Simulation summary

crystal; symmetry; theory; result
ScCu2Zn2Ga2; No. 12; r2SCAN meta-GGA; "nearest neighbours (Cu–Cu) 2.44 Å; nearest neighbours (Cu–Zn) 2.49 Å; nearest neighbours (Zn–Ga) 2.52 Å; nearest neighbours (Sc–Ga) 2.84 Å"
K3TaO4; No. 42; r2SCAN meta-GGA; "nearest neighbours (Ta–O) 1.85 Å; nearest neighbours (K–O) 2.66 Å"
YRuGa2; P21/m; r2SCAN meta-GGA; "nearest neighbours (Ga–Ga) 2.53 Å; nearest neighbours (Ru–Ga) 2.60 Å; nearest neighbours (Y–Ru) 2.79 Å"
Y2Pd4Ga5; Fmmm; r2SCAN meta-GGA; "nearest neighbours (Pd–Ga) 2.51 Å; nearest neighbours (Ga–Ga) 2.63 Å; nearest neighbours (Y–Pd) 3.05 Å"